First-principles data

Within RPA@r2SCAN, AgHSe (space group No. 9) (remark: doubtful: it includes the strain energy of another functional's geometry) is found to have a formation energy of -0.03 eV/atom.
Zr4CdC3 (space group No. 194) was studied in PET-OMAD-S (machine-learned potential), where its volume equals 15.4 Å³/atom.
KRb3Li4Te4 (space group No. 2) was studied in HSE06 hybrid DFT, where its energy relative to the I4mm order equals -0.261 meV/atom.
C7H6N4Te (space group No. 2) was studied in rVV10 (remark: doubtful: the cell isn't fully relaxed), where its formation energy equals 0.10 eV/atom.
Within DFT (PBEsol), CoPd5 (space group No. 65) (pressurized to 2.5 GPa) is found to have a density of states within about 0.2 eV of the Fermi level of 1.404 states/eV per atom, a spin polarisation near the Fermi level of -53.03 % and a largest spin moment on one atom of 2.096 μB.
MgSn3O4 (space group No. 99) was studied in r2SCAN+rVV10 (remark: doubtful: it includes the strain energy of another functional's geometry), where its formation energy equals -1.70 eV/atom.
Ti2V3Cu (space group No. 166) was studied in TM, where its density of states within about 0.2 eV of the Fermi level equals 1.131 states/eV per atom.
Within DFT (PBEsol), Mn3Pt5 (space group P2/m) (+1% biaxial strain in the (001) plane, other dimensions held) is found to have a net magnetic moment of 0.00 μB/atom.
Within DFT (PBEsol), Y2V2CSi2 (space group No. 12) is found to have a formation energy of -0.67 eV/atom.
A15 iron (space group No. 223) was studied in PBEsol+SOC, where its net magnetic moment equals 2.32 μB/atom. As measured, Fe (Im-3m) has a saturation moment per atom of 2.22 μB (from saturation magnetisation).
P4SeO7 (space group No. 2) was studied in rev-vdW-DF2, where its longest distance from O to its first shell of neighbours equals 1.713 Å.
Ca2Si3O8 (space group No. 12) was studied in r2SCAN meta-GGA, where its mean electron effective mass equals 0.50 m_e.
Within rev-vdW-DF2, Sr2ZnGeN (space group No. 11) is found to have a calculated band gap of 0.00 eV.
MnFe2In3 (space group No. 123) was studied in DFT (PBEsol) (remark: not the ground state), where its net magnetic moment equals 1.27 μB/atom.
CuPtO3 (space group Cmmm) was studied in r2SCAN meta-GGA, where its reflectance at 589 nm equals 33.89 %, its refractive index at 589 nm equals 2.942, its extinction coefficient at 589 nm equals 1.504, its refractive index at 193 nm equals 1.711 and its extinction coefficient at 193 nm equals 1.284.
TaW2S4Se2 (space group No. 156) was studied in r2SCAN+D3(BJ), where its volume equals 19.8 Å³/atom.
WAu4 (space group No. 87) was studied in r2SCAN+rVV10 (remark: doubtful: the average over energy may be far from the value at the Fermi level itself, and can even change the other way), where its density of states within about 0.2 eV of the Fermi level equals 0.884 states/eV per atom.
Within CHGNet 0.3.0 (machine-learned potential), Ca6Mg2CN (space group No. 123) (pressurized to 1 GPa) is found to have a volume of 25.3 Å³/atom.
Sn2NiF6 (space group No. 147) (FM) was studied in B3LYP, where its largest spin moment on one atom equals 1.758 μB.
Within AM05, AgCu (space group No. 123) (remark: doubtful: it includes the strain energy of another functional's geometry) is found to have a formation energy of 0.10 eV/atom.
Within r2SCAN meta-GGA, RbCdCl2Br (space group No. 123) (uniaxial [001] strain of -1%) is found to have a volume of 29.9 Å³/atom.
TaNi2Mo8 (space group No. 12) was studied in SevenNet-l3i5 (machine-learned potential), where its lowest optical phonon at the zone centre (negative if imaginary) equals 86.17 cm⁻¹.
Within r2SCAN meta-GGA, FePd4Ni4 (space group No. 12) (ε_biax = -2% in the (100) plane) is found to have a density of states within about 0.2 eV of the Fermi level of 0.870 states/eV per atom, a spin polarisation near the Fermi level of -73.19 %, a largest spin moment on one atom of 3.429 μB, an energy relative to the unstrained cell of 10.86 meV/atom and a mean in-plane stress, positive in tension of -6.827 GPa.
Within MACE-MPA-0 (machine-learned potential), CoAuCu4Sn6 (space group No. 164) is found to have a lowest optical phonon at the zone centre (negative if imaginary) of 37.70 cm⁻¹.
Within DFT (PBEsol), NaSeO2F (space group No. 11) is found to have a formation energy of -1.49 eV/atom.
Within HSE06+BSE, H4GeNI3 (space group No. 146) is found to have a median energy of the optical transitions of 4.227 eV.
Within mBEEF, NiLiAs (space group No. 216) is found to have a formation energy of -0.43 eV/atom.
Cr3Zn (space group No. 65) was studied in HSE06 hybrid DFT, where its lowest optical phonon at the zone centre (negative if imaginary) equals 84.58 cm⁻¹.
Within HSE06 hybrid DFT, Y5Sc3As2P6 (space group No. 166) is found to have a calculated band gap of 0.00 eV.
La3CuPbS7 (space group P63) was studied in DFT (PBEsol), where its formation energy equals -1.49 eV/atom.
Within DFT (PBEsol), Fe2Co3Pt (space group No. 164) (uniaxial [0001] strain of -1.2%) is found to have a mean transverse strain of 0.258 %.
CuNi3Sn3 (space group No. 8) (at the lattice parameters of AuNi3Sn3) was studied in HSE06 hybrid DFT, where its calculated band gap equals 0.00 eV.